crystal, space group, case, method, remark, result
lithium niobite (LiNbO2), -, "calcium dopant on a lithium site (CaLi), 1 in 8", MS2, doubtful: it includes the strain energy of another functional's geometry, substitution energy E_sub 1.75 eV
copper metasilicate, Pmma, "niobium dopant on a silicon site (NbSi), 25% Nb", CAM-B3LYP, not the ground state, total spin magnetic moment of the cell 3 μ_B; maximum atom-resolved spin moment 0.581 μ_B
TiSnSrBaO6, F-43m, -, PBEsol, -, average high-frequency dielectric constant 5.126; isotropically averaged refractive index n(λ → ∞) 2.264; birefringence (ne − no) 0.000
LaNiO3, R-3c, "Sc substituting for Ni, 25% Sc", r²SCAN, -, density of electronic states g(E) within roughly 0.4 eV on either side of the Fermi level 0.135 states/eV per atom; spin polarization P close to the Fermi level 99.48 %; total spin magnetic moment of the cell 3 μ_B; maximum atom-resolved spin moment 1.234 μ_B